Computed values

crystal, space group, case, theory, remark, result
O vacancy with 2 N in place of 2 O beside it near the interface of orthorhombic Hf0.5Zr0.5O2(100) on amorphous Al2O3, -, "in the amorphous Al2O3, 0.0 Å away from interface 1", HISS, one site in one model; a metastable level in HSE06; the defect moves or rebonds away from this site; includes a wider rearrangement of the stack; the same calculation in HSE06 missed its lab check, position of the +1/0 level above the valence-band top of orthorhombic Hf0.5Zr0.5O2 3.49 eV
Ni2Al3, "P-3m1, trigonal", "Co_{Al} center, most favorable crystallographically distinct site", r2SCAN, not checked against measurements, "defect formation energy of dissolved Co, chemical potentials fixed by bulk Co and bulk Al 1.77 eV"